First-principles data

| formula | symmetry | case | theory | result |
|---|---|---|---|---|
| cubic RbClO4 | F-43m | - | r²SCAN | mean Rb Bader volume 27.4 Å3; mean Cl Bader volume 5.6 Å3; mean O Bader volume 16.9 Å3 |
| IrHf₃N | Cmcm, orthorhombic | 193Ir Mössbauer parameters | r²SCAN | Ir isomer shift δ (vs. Ir metal) 1.88 mm/s |